orthorhombic Au6Cu6La (Immm)
functional: r2SCAN
Bader volume averaged over La sites: 19.1 Å³
Bader volume averaged over Cu sites: 11.8 Å³
Bader volume averaged over Au sites: 19.8 Å³

tetragonal CrF6Ti (I4/mmm)
functional: r2SCAN+U
Bader volume averaged over Cr sites: 10.1 Å³
Bader volume averaged over Ti sites: 6.5 Å³
Bader volume averaged over F sites: 15.8 Å³

hexagonal Bi2Mg6Rh (P-62m)
functional: r2SCAN
Bader volume averaged over Mg sites: 7.9 Å³
Bader volume averaged over Rh sites: 52.6 Å³
Bader volume averaged over Bi sites: 52.6 Å³

monoclinic O9ScV3 (C2/c)
functional: r2SCAN
Bader volume averaged over Sc sites: 8.5 Å³
Bader volume averaged over V sites: 7.8 Å³
Bader volume averaged over O sites: 18.4 Å³

orthorhombic Ga2Mg5 (Ibam)
functional: r2SCAN
Bader volume averaged over Mg sites: 8.2 Å³
Bader volume averaged over Ga sites: 50.1 Å³

orthorhombic AgMgY (Pnma)
functional: r2SCAN
Bader volume averaged over Y sites: 19.0 Å³
Bader volume averaged over Mg sites: 8.8 Å³
Bader volume averaged over Ag sites: 42.3 Å³

cubic Ca2Ge (Fm-3m)
functional: r2SCAN
Bader volume averaged over Ca sites: 17.2 Å³
Bader volume averaged over Ge sites: 57.9 Å³

cubic F6PbRb2Sr (Fm-3m)
functional: r2SCAN
Bader volume averaged over Rb sites: 30.5 Å³
Bader volume averaged over Sr sites: 16.4 Å³
Bader volume averaged over Pb sites: 21.0 Å³
Bader volume averaged over F sites: 19.5 Å³

Pt3Cu3In2 (Pmmm)
functional: r2SCAN
Bader volume averaged over Pt sites: 18.9 Å³
Bader volume averaged over Cu sites: 11.9 Å³
Bader volume averaged over In sites: 14.1 Å³

orthorhombic MgNi2O4 (Pbcm)
functional: r2SCAN+U
Bader volume averaged over Mg sites: 4.7 Å³
Bader volume averaged over Ni sites: 7.4 Å³
Bader volume averaged over O sites: 10.8 Å³

Rh2Pt8Ag (C2/m)
functional: r2SCAN
Bader volume averaged over Rh sites: 13.4 Å³
Bader volume averaged over Pt sites: 15.9 Å³
Bader volume averaged over Ag sites: 13.4 Å³

monoclinic As4Ni2Pd2TiZr2 (Pm)
functional: r2SCAN
Bader volume averaged over Zr sites: 13.6 Å³
Bader volume averaged over Ti sites: 10.4 Å³
Bader volume averaged over Ni sites: 13.0 Å³
Bader volume averaged over Pd sites: 18.6 Å³
Bader volume averaged over As sites: 20.7 Å³

monoclinic BCr2 (C2/m)
functional: r2SCAN
Bader volume averaged over Cr sites: 9.7 Å³
Bader volume averaged over B sites: 8.6 Å³

monoclinic GeSc6Te5 (C2/m)
functional: r2SCAN
Bader volume averaged over Sc sites: 12.5 Å³
Bader volume averaged over Ge sites: 32.8 Å³
Bader volume averaged over Te sites: 38.2 Å³

tetragonal CeF8Li2Lu (I-4)
functional: r2SCAN+U
Bader volume averaged over Li sites: 3.1 Å³
Bader volume averaged over Ce sites: 16.6 Å³
Bader volume averaged over Lu sites: 11.2 Å³
Bader volume averaged over F sites: 14.4 Å³

monoclinic Mg2Na3PaTe6 (C2/m)
functional: r2SCAN+rVV10
Bader volume averaged over Na sites: 10.0 Å³
Bader volume averaged over Mg sites: 6.9 Å³
Bader volume averaged over Pa sites: 21.9 Å³
Bader volume averaged over Te sites: 48.1 Å³

tetragonal Ag2As2GeSiZr2 (P-4m2)
functional: r2SCAN
Bader volume averaged over Zr sites: 14.3 Å³
Bader volume averaged over Ag sites: 16.9 Å³
Bader volume averaged over Ge sites: 19.8 Å³
Bader volume averaged over Si sites: 19.1 Å³
Bader volume averaged over As sites: 22.2 Å³

rhombohedral Br18KNb6Y (R3)
functional: r2SCAN+rVV10
Bader volume averaged over K sites: 23.4 Å³
Bader volume averaged over Y sites: 14.9 Å³
Bader volume averaged over Nb sites: 14.7 Å³
Bader volume averaged over Br sites: 32.6 Å³

CrFe2Zn (Cmm2)
functional: r2SCAN
Bader volume averaged over Cr sites: 11.6 Å³
Bader volume averaged over Fe sites: 11.8 Å³
Bader volume averaged over Zn sites: 12.7 Å³

tetragonal N2PaTeY (I4mm)
functional: r2SCAN
Bader volume averaged over Y sites: 14.4 Å³
Bader volume averaged over Pa sites: 18.7 Å³
Bader volume averaged over N sites: 13.3 Å³
Bader volume averaged over Te sites: 39.3 Å³

rhombohedral BrClFNp (R3m)
functional: r2SCAN+rVV10
Bader volume averaged over Np sites: 19.4 Å³
Bader volume averaged over Br sites: 36.1 Å³
Bader volume averaged over Cl sites: 30.7 Å³
Bader volume averaged over F sites: 11.3 Å³

YPt2O6 (P-31m)
functional: r2SCAN
Bader volume averaged over Y sites: 12.8 Å³
Bader volume averaged over Pt sites: 12.1 Å³
Bader volume averaged over O sites: 12.6 Å³

Cu3Zn2 (Fdd2)
functional: r2SCAN
Bader volume averaged over Cu sites: 12.4 Å³
Bader volume averaged over Zn sites: 12.1 Å³

monoclinic Ge2RuSm2 (C2/m)
functional: r2SCAN
Bader volume averaged over Sm sites: 20.2 Å³
Bader volume averaged over Ru sites: 21.5 Å³
Bader volume averaged over Ge sites: 23.2 Å³

triclinic AlO4P (P-1)
functional: r2SCAN
Bader volume averaged over Al sites: 3.5 Å³
Bader volume averaged over P sites: 2.7 Å³
Bader volume averaged over O sites: 18.6 Å³

trigonal LaPd2Sb2Sr (P-3m1)
functional: r2SCAN+rVV10
Bader volume averaged over Sr sites: 19.7 Å³
Bader volume averaged over La sites: 22.6 Å³
Bader volume averaged over Pd sites: 25.2 Å³
Bader volume averaged over Sb sites: 31.9 Å³

tetragonal CoFeP2Sc (I-4m2)
functional: r2SCAN
Bader volume averaged over Sc sites: 10.2 Å³
Bader volume averaged over Fe sites: 10.8 Å³
Bader volume averaged over Co sites: 10.9 Å³
Bader volume averaged over P sites: 15.3 Å³

monoclinic AgF8GaHg2 (C2/m)
functional: r2SCAN
Bader volume averaged over Ag sites: 20.8 Å³
Bader volume averaged over Hg sites: 18.7 Å³
Bader volume averaged over Ga sites: 6.5 Å³
Bader volume averaged over F sites: 14.0 Å³

tetragonal Al3Au4CuLa2 (P-4m2)
functional: r2SCAN
Bader volume averaged over La sites: 22.3 Å³
Bader volume averaged over Cu sites: 14.6 Å³
Bader volume averaged over Au sites: 29.9 Å³
Bader volume averaged over Al sites: 9.0 Å³

orthorhombic Hf2SbZr (Cmcm)
functional: r2SCAN
Bader volume averaged over Hf sites: 21.3 Å³
Bader volume averaged over Zr sites: 18.6 Å³
Bader volume averaged over Sb sites: 28.7 Å³

tetragonal Ga2Ir2Sc (P4/mbm)
functional: r2SCAN
Bader volume averaged over Sc sites: 11.2 Å³
Bader volume averaged over Ir sites: 21.5 Å³
Bader volume averaged over Ga sites: 11.4 Å³

orthorhombic Er2EuS4 (Pnma)
functional: r2SCAN
Bader volume averaged over Eu sites: 20.0 Å³
Bader volume averaged over Er sites: 14.8 Å³
Bader volume averaged over S sites: 28.8 Å³